First-principles data

* amorphous phase of InGaZnO4 (270 K/ps quench), H atom (of a hydroxyl; nearest O at 0.968 and 2.54 Å; its O has Zn at 2.01 Å (which has 4 O), Zn at 2.06 Å (4 O), In at 2.34 Å (6 O)) at interstitial H (charge -1; as a hydroxyl; nearest metals Zn at 2.6 Å, Zn at 2.7 Å, Zn at 2.8 Å, In at 2.9 Å and In at 3.3 Å): HSE06 on r²SCAN geometries (remark: such values missed their lab check, which had only other elements; a learned potential made the glass; metals trap two of the electrons, and in HSE06 such forms are almost never as stable as charge +1; includes a lasting rearrangement of the glass) nuclear quadrupole coupling constant C_Q of ²H 0.293 MHz, asymmetry parameter of the nuclear quadrupole interaction 0.04